Calculated properties

Task: estimate the r2SCAN, for the best-conducting or the mean polarisation result for tetragonal Zr2Ir (space group I4/mcm) (remark: above a zero of ε1 at 0.44 eV that is too damped to count).
Answer: lowest plasmon energy for the electric field along the most conductive direction or averaged over directions 15.55 eV